Computed values

Calculations on silicon replacing tin (Si_Sn) in Cu2ZnSnSe4 (space group I-42m) (substituted fraction x = 1/4) with LAK yield a theoretical largest eigenvalue gap in the neighborhood of the Fermi level of 0.368 eV and a theoretical HOMO-LUMO gap of 0.368 eV. In the lab, undoped Cu2ZnSnSe4 (kesterite) shows a band gap of 1.0 eV (direct). Calculations on SrPdGe3 (space group Fmm2) with GGA-PBEsol yield an atomic volume of 20 Å³ per atom. With HISS, we obtain for a neutral fluorine vacancy (V_F) in a sheet of CuF3 (periodic cell with 32 atoms) a theoretical HOMO-LUMO gap of 0.910 eV, a net spin magnetisation per cell of 15 μB and a maximum site-projected spin moment of 1.337 μB. With MACE-MPA-0+D3(BJ) (machine-learned potential), we obtain for Au4In4Te3Se5 (space group P1) an atomic volume of 30 Å³ per atom.